HgI2Cl in P1, No. 1 was studied in HSEsol, where its calculated band gap equals 2.84 eV.